DFT results

## amorphous Ga-Zn oxide (Ga:Zn = 1:1), Ga atom (bonded to 4 O; 2.09 Å from the defect) at an O vacancy holding one H (charge +1; as H on metal; the missing O was bonded to 2 Ga and 1 Zn; nearest metals Zn at 1.9 Å, Ga at 2.1 Å, Ga at 2.2 Å, Ga at 3.2 Å and Zn at 3.2 Å)
HSE06 on r2SCAN geometries results
remark: such values missed their lab check; a learned potential made the glass
quadrupole coupling C_Q of ⁷¹Ga: 25.3 MHz

## amorphous 2:2:1 indium-gallium-zinc oxide, Ga atom (bonded to 4 O; 3.45 Å from the defect) at interstitial H (charge -1; as a hydroxyl; nearest metals In at 2.6 Å, In at 2.6 Å, In at 2.8 Å, Zn at 3.1 Å and In at 3.2 Å)
HSE06 on r2SCAN geometries results
remark: such values missed their lab check; a learned potential made the glass; metals trap two of the electrons, and in HSE06 such forms are almost never as stable as charge +1; includes a lasting rearrangement of the glass
quadrupole coupling C_Q of ⁷¹Ga: -14.0 MHz

## oxygen interstitial defect in a-In-Ga-O, In/Ga = 1/5, site that at defect charge 0 hosts a peroxo group, with two O–Ga bonds of 1.91 and 2.07 Å from one O and two of 1.98 and 2.29 Å from the other
DD-PBE0 results
remark: a learned potential made the glass; not checked against measurements, and a related check on crystals missed; a single hole may be bound too weakly; one site in one model
effective correlation energy U: -0.47 eV

## CH3CH2C(O)CHCCHC adsorbate on Ru(0001)
RPBE//rev-vdW-DF2 results
remark: the same calculation in rev-vdW-DF2 missed its lab check
formation energy (against CH4(g), H2O(g) and H2(g)): 8.35 eV

## BO* → B* + O* on Mo(321)
RPBE//rev-vdW-DF2 results
activation barrier from the adsorbed reactant: 0.82 eV

## bare W(110) surface, reaction Hf(NMe2)4 → Hf(NMe2)3* + NMe2* (Hf(NMe2)4 = tetrakis(dimethylamido)hafnium) at a full inhibitor layer of acetic acid (bound by AcOH → C2H3O2* + ½ H2; 7.4 per nm²), in-plane cell area 1.48 nm², pressure of the gas 10 Pa
transition-state theory on rev-vdW-DF2//r2SCAN+rVV10 results
remark: not checked against measurements; from a constrained structure, not a true saddle; the inhibitors move aside, over an unknown barrier; with estimated vibrations
log10 of the rate constant of the reaction from the adsorbed state in s⁻¹ (250 °C): -55.1

## wurtzite AlN with Be on 16.7% of the cation sites and Si on 16.7% of the cation sites, stress-free, one quasi-random Al32Be8Si8N48 cell
r2SCAN results
remark: not checked against measurements
lattice constant a: 3.043 Å
lattice constant c: 4.878 Å

## dissociative ionization of gaseous NFCl into NF + Cl⁺ + 2 e⁻ by electron impact
CCSD(T)//ωB97X-D3(BJ) results
remark: not checked against measurements
thermochemical threshold energy at 0 K: 14.84 eV

## Ga/GaSe monolayer with one upper-face Se monovacancy (one Ga atom, no substrate), relaxed adsorption configuration, approached from below
r2SCAN+rVV10 results
remark: this method missed its lab check
height above the sheet's mid-plane: -4.39 Å

## rutile germania, vacancy on the Ge sublattice complexed with the H interstitial, most stable configuration of each charge state
DD-r2SCAN results
remark: not checked against measurements
transition level above valence band (-2/-3): 2.49 eV
pressure coefficient of the transition level's height above the valence band (-2/-3): 8 meV/GPa
pressure coefficient of the transition level's depth below the conduction band (-2/-3): 44 meV/GPa

## oxygen vacancy near the a-HfO2/a-In3GaZn2O8 interface, 0.1 Å from interface 2 in a-HfO2, coordinated by 2 Hf and 1 Zn
HISS results
remark: one site in one model; shallow levels aren't counted; a nearby site is lower; a lower state of another sort isn't counted; a lower structure may be missing
stable charge across the gap of amorphous In3GaZn2O8: 2 e

## gaseous TiCl2(NH3), name: amminedichlorotitanium
r2SCAN-D4//ωB97X-D3(BJ) results
remark: not checked against measurements
vertical ionization energy: 7.01 eV
adiabatic ionization energy: 6.65 eV
vertical electron affinity: 0.39 eV

## Ge-doped rutile TiO2 (1 Ge replacing Ti in 8 formula units), (110) thin film strained to match IrO2 in plane, Cm phase, a ≤ b in the ideal rutile setting, single-domain state at 0 K, clamped (constant strain)
PBEsol results
remark: the same calculation in r2SCAN+rVV10 missed its lab check; for one orientation of the dopants; the cell is polar, so this may be a frozen ferroelectric's response; r2SCAN+rVV10 missed a lab check of how strain shifts anatase's soft mode; undoped rutile TiO2 comes out much too soft
polarization induced by 1 MV/cm (normal to the film, in the softer sense): 10.79 μC/cm²
energy density stored at 1 MV/cm (normal to the film, in the softer sense): 5.59 J/cm³

## the reaction CHC* → C2* + H* on Ir(211)
rev-vdW-DF2 results
remark: not checked against measurements
reaction energy (each species adsorbed separately): 0.20 eV

## O-site N dopant in amorphous InGaZnO (In/Ga/Zn = 1/4/1), O site, d(Ga–O) = 1.83, 1.87 Å and d(In–O) = 2.25 Å in the defect-free cell
HISS results
remark: a learned potential made the glass; not checked against measurements, and a related check on crystals missed; a single hole may be bound too weakly; one site in one model
transition level below conduction band (+1/0): 2.28 eV
transition level below conduction band (0/-1): 1.14 eV
transition level above valence band (+1/0): 1.91 eV
transition level above valence band (0/-1): 3.04 eV

## amorphous In-Ga-Zn oxide (In:Ga:Zn = 3:1:2), In atom (with a share of the trapped electrons; neighbours O at 2.06, 2.15 and 2.16 Å; nearest metal In at 2.87 Å; 1.28 Å from the defect) at an O vacancy holding one H (charge -1; as H on metal; the missing O was bonded to 2 In and 2 Zn; nearest metals In at 1.3 Å, In at 1.7 Å, In at 2.8 Å, Zn at 3.8 Å and Ga at 3.8 Å)
r2SCAN results
remark: a learned potential made the glass; metals trap two of the electrons, and in HSE06 such forms are almost never as stable as charge +1
gain of s electrons in the atom's sphere (relative to the same atom without the defect): 0.15

## bare Cu(111) surface, reaction MoO2Cl2 → MoO2Cl* + Cl* at a full inhibitor layer of ethanol (bound by EtOH → C2H5O* + ½ H2; 4.7 per nm²), less one molecule per cell,, 1.48 nm² supercell
rev-vdW-DF2//r2SCAN+rVV10 results
remark: not checked against measurements; the inhibitors move aside, over an unknown barrier
transition-state energy (relative to the separated reactants): -1.09 eV
activation barrier (from the adsorbed state): 0.16 eV
shift of the transition-state energy by the inhibitor (inhibited less uninhibited surface, each at its best site): -0.33 eV
reaction energy (from the separated reactants to the adsorbed products): -1.26 eV

## an isolated pair of neutral Zn and Re atoms, lowest electronic state found, spin-unrestricted
scalar-relativistic r2SCAN results
expectation value of S² (0.35 Å apart): 0.76
expectation value of S² (0.4 Å apart): 0.76
expectation value of S² (0.45 Å apart): 0.76
expectation value of S² (0.5 Å apart): 0.76
expectation value of S² (0.6 Å apart): 0.86
expectation value of S² (0.7 Å apart): 0.76

## β-silicon nitride, antisite N on the Si sublattice, charge -2, spin 1/2, about C1 symmetry, nucleus: Si with 4 N at 1.71 to 1.74 Å, 2.52 Å from the atom with the most spin
HSE06 results
remark: the isotropic part lacks core polarization
isotropic ²⁹Si hyperfine coupling a: -49.9 MHz
axial ²⁹Si hyperfine coupling b (A∥ = a + 2b): -3.42 MHz

## gallium nitride (GaN) (space group #186), ordered alloy with cadmium at a site fraction x = 1/8 on the gallium sublattice, wurtzite-type, uncharged Ga7CdN8 cell in space group P3m1, under pure shear stress along [-12-10] on (10-10), remaining stresses relaxed
r2SCAN results
remark: run without spin, though a magnetic state lies lower at the highest stress
true shear stress (at 1.4% shear strain): 1.10 GPa
true shear stress (at 3.5% shear strain): 2.75 GPa
true shear stress (at 7% shear strain): 5.46 GPa
true shear stress (at 10.5% shear strain): 8.12 GPa
true shear stress (at 14% shear strain): 10.7 GPa
true shear stress (at 17.5% shear strain): 12.9 GPa

## zero-bias junction of FE Hf0.5Zr0.5O2(001) (Pca2_1) with Ti-terminated TiN(111) on both sides, 8 cation planes thick, ordered alloy, rock-salt TiN strained to fit the film, abrupt single-domain model, polarization counted from cubic fluorite, with 1/2 O added for each outermost cation at its top interface, polarized toward the top interface, at the interface that the polarization points toward
r2SCAN+rVV10 results
remark: not checked against measurements; the film reconstructed here
areal density of contacts from the film's Hf to the electrode's Ti: 12.6 per nm²
shortest length of contacts from the film's Hf to the electrode's Ti: 3.03 Å
mean length of contacts from the film's Hf to the electrode's Ti: 3.37 Å

## niobium (Nb) (space group #229), exchange of a solute Rh atom with a neighboring Nb vacancy, jump vector (0.5, 0.5, 0.5) in fractional coordinates, jump length 2.86 Å
RPBE + a wind-force scattering model results
remark: the same calculation in r2SCAN missed its lab check; its sign is often wrong in transition metals
electron-wind coefficient K, the wind's effective charge times the resistivity (negative if pushed along the electron flow) (current along the jump): 78 μΩ cm

## amorphous TiO2 with 4.1 OH per nm², HfCl4 adsorbed on a full inhibitor layer of butylphosphonic acid (bound by BuPO3H2 + OH* → PC4H10O3* + H2O; 3.4 per nm²), 1.46 nm² cell
rev-vdW-DF2//r2SCAN+rVV10 results
remark: not checked against measurements; one patch of a glass that a learned potential made
molecular adsorption energy (negative if bound): -1.29 eV

## CH3NCH2* → CH3NCH* + H* on the Al-terminated Al3Ti(110) surface
RPBE//rev-vdW-DF2 results
activation barrier from the adsorbed reactant: 0.61 eV
energy of the transition state relative to the gas-phase reactant: 0.22 eV